Calculations on orthorhombic ammonia gallane (Ga(NH3)H3) (Pmn21) with r2SCAN yield an enthalpy of formation of -0.16 eV atom⁻¹.